Crystal; System; Method; Remark; Zero-point shift in the diffusion activation energy [eV]
additional C atom in a-Ta50N32O18; averaged over the simulated samples; DFT (r2SCAN); "not checked against measurements; a most stable site has a host atom moved to another place, and a lower one may have been missed; a cell of the glass isn't fully settled; the settled glass's own saddles weren't calculated, which makes the barrier unsure; leaves out a cell with no converged saddle; a learned potential made the glass"; -0.03